According to DFT (LDA), a cadmium substitutional on thallium in Tl<sub>2</sub>ZrBr<sub>6</sub> (#148) (1 out of 8) has a total magnetic moment per cell of 0.993 μB and a largest on-site spin moment of 0.424 μB.